| Formula | Symmetry | System | Theory | Remark | Result |
|---|---|---|---|---|---|
| Al2GaBN4 | I-4 | - | r2SCAN+D3(BJ)-ATM | - | hole effective mass m_h* harmonically averaged over directions 0.633 m0 |
| chalcopyrite GaAgSe2 | - | - | r2SCAN | - | hole effective mass m_h* harmonically averaged over directions 0.248 m0 |
| Ba2Bi2S5 | C2/m | - | HISS+SOC | - | hole effective mass m_h* harmonically averaged over directions 0.304 m0 |
| Cu2MgSiS2Te2 | Fmm2 | - | PBEsol+D3(BJ) | - | hole effective mass m_h* harmonically averaged over directions 0.427 m0 |
| In2S3 | Cm | - | rVV10 | - | hole effective mass m_h* harmonically averaged over directions 0.706 m0 |
| ordered Cu2ZnSiTe0.5Se3.5 | P1 | - | PBEsol | doubtful: the gap is so narrow that the bands may be inverted | hole effective mass m_h* harmonically averaged over directions 0.198 m0 |
| TaYSrBaO6 | I-4 | - | mBJ | doubtful | hole effective mass m_h* harmonically averaged over directions 3.528 m0 |
| Al4InN4Sb | I-4 | - | TPSS | doubtful | hole effective mass m_h* harmonically averaged over directions 1.508 m0 |
| Ca2PbI6 | P-31m | - | rVV10 | - | hole effective mass m_h* harmonically averaged over directions 1.102 m0; Voigt–Reuss–Hill shear modulus 7.97 GPa; aggregate Young's modulus Y (VRH) 20.59 GPa; c11 31.91 GPa; c12 10.29 GPa |
| 2H-MoSSe | P6_3mc | nanosheet, number of layers: 2 | r2SCAN+D3(BJ) | - | hole effective mass m_h* harmonically averaged over directions 1.264 m0 |
| USOCl2 | R3m | - | LDA+U | doubtful | hole effective mass m_h* harmonically averaged over directions 5.237 m0 |
| TeAsCl | P3m1 | sheet, 1 layer | MS0 | - | hole effective mass m_h* harmonically averaged over directions 0.870 m0 |
| Ga3PAsSb | Cmc2_1 | - | GLLB-SC | - | hole effective mass m_h* harmonically averaged over directions 0.131 m0 |
| ordered Cd0.8Zn0.2Se0.2Te0.8 | I-4m2 | - | PBEsol+U | - | hole effective mass m_h* harmonically averaged over directions 0.137 m0 |
| ordered Mg0.5Cd0.5S0.75Se0.25 | Cm | - | LDA | doubtful | hole effective mass m_h* harmonically averaged over directions 0.462 m0 |
| Ac4O4Br3Cl | I4mm | - | LDA | - | hole effective mass m_h* harmonically averaged over directions 0.734 m0 |
| HgP2 | P43212 | - | r2SCAN | doubtful | hole effective mass m_h* harmonically averaged over directions 0.505 m0 |
| NaZnCdInS4 | Cm | - | vdW-DF-cx | doubtful | hole effective mass m_h* harmonically averaged over directions 1.315 m0 |
| Ba4SbBiO | I4mm | - | MS1 | - | hole effective mass m_h* harmonically averaged over directions 0.266 m0 |
| ZnBeS2 | Pmn2_1 | - | GLLB-SC | doubtful | hole effective mass m_h* harmonically averaged over directions 0.594 m0 |
| Mo2SSeTe2 | Cm | sheet, 1 layer | r2SCAN+D3(BJ) | doubtful | hole effective mass m_h* harmonically averaged over directions 1.318 m0 |
| ordered Cs0.5Rb0.5CaH3 | Fm-3m | - | PBEsol | - | hole effective mass m_h* harmonically averaged over directions 0.952 m0; Voigt–Reuss–Hill shear modulus 20.43 GPa; aggregate Young's modulus Y (VRH) 48.39 GPa; maximum phonon frequency at Γ (simulation cell) 1281 1/cm; ΔE_mix vs. Pm-3m RbCaH3 and Pm-3m CsCaH3 0.560 meV per atom; ν_H 0.184 |
| Cu2HfSSe2 | C2/m | - | HISS | doubtful | hole effective mass m_h* harmonically averaged over directions 0.700 m0 |
| TiSnPtS6 | Cm | - | rVV10 | - | hole effective mass m_h* harmonically averaged over directions 0.731 m0 |
| SnCdCu2S4 | Fmm2 | - | vdW-DF | - | hole effective mass m_h* harmonically averaged over directions 0.242 m0 |
| ordered Zn0.5Cd0.5O2 | P2_1/c | - | WC | - | hole effective mass m_h* harmonically averaged over directions 1.177 m0; Voigt–Reuss–Hill shear modulus 48.94 GPa; aggregate Young's modulus Y (VRH) 131.2 GPa; maximum phonon frequency at Γ (simulation cell) 842.3 1/cm; ΔE_mix vs. Pa-3 ZnO2 and Pa-3 CdO2 27.97 meV per atom; ν_H 0.340 |
| ZnSr2NAs | P2_1/m | - | r2SCAN | - | hole effective mass m_h* harmonically averaged over directions 0.249 m0 |
| ordered PbSnTe1.25Se0.75 | Cm | - | r2SCAN+rVV10 | - | hole effective mass m_h* harmonically averaged over directions 0.228 m0 |
| CdSn3At8 | Pm | - | r2SCAN+rVV10 | - | hole effective mass m_h* harmonically averaged over directions 0.668 m0; Voigt–Reuss–Hill shear modulus 7.58 GPa; aggregate Young's modulus Y (VRH) 19.70 GPa; ΔE_mix vs. R-3m CdAt2 and R-3m SnAt2 5.524 meV per atom; ν_H 0.299 |
| Zn3SeTe2 | Cc | - | r2SCAN+D4 | - | hole effective mass m_h* harmonically averaged over directions 0.248 m0 |
| AcCsSSe | R3m | - | TASK | doubtful | hole effective mass m_h* harmonically averaged over directions 1.256 m0 |
| Mg5CaAs4 | P-3m1 | - | rev-vdW-DF2 | - | hole effective mass m_h* harmonically averaged over directions 0.210 m0 |